DFT results

* NaGaBr4 in Cmcm: r2SCAN (remark: doubtful: it includes the strain energy of another functional's geometry) formation energy per atom -1.37 eV atom⁻¹
* TaHfC2 in P63mc: PET-MAD-S 1.6 (machine-learned potential) (remark: doubtful: it relaxed to a cell whose proportions differ from the given one's by over 8%) formation energy per atom -0.45 eV atom⁻¹
* TaMoC2 in P4/mmm: optB86b-vdW formation energy per atom -0.30 eV atom⁻¹
* Zr2As2S in P63/mmc: PET-MAD-S 1.6 (machine-learned potential) formation energy per atom -1.08 eV atom⁻¹